optB86b-vdW+SOC predicts that TiNiCo5 (P4/mmm) has a near-Fermi-level density of states (DOS, window half-width ≈ 0.2 eV) of 1.362 states/eV per atom, a maximum local spin moment of 1.569 μ_B and a magnitude of the largest atomic orbital magnetic moment of 0.084 μ_B.